Simulation summary

Ge2O6Sn3Zn (space group #99), at a pressure of 1 GPa
functional: GW (G₀W₀@r²SCAN)
theoretical band gap Eg: 1.20 eV

Bi2MgO4 (space group #12), at a pressure of 1.5 GPa
functional: LAK
theoretical band gap Eg: 2.22 eV